We ran r2SCAN with spin–orbit coupling on electron transport in MoSe2Te4W2 in No. 156 (remark: The undoped crystal's own electrons and holes change the coefficient by 10 μV/K or more up to 10¹⁸ per cm³ at 300 K, up to 10¹⁹ at 600 K and up to 10²⁰ at 900 K, and the second set's often at heavier doping and lower temperature too. Those values hang on the gap, and on giving electrons and holes the same relaxation time. r2SCAN usually makes a gap too narrow. HSE06 gives these bands a gap of 0.38 eV) and found that its Seebeck coefficient α for a doping density of 1e+21/cm³ at 600 K is -54 μV K⁻¹.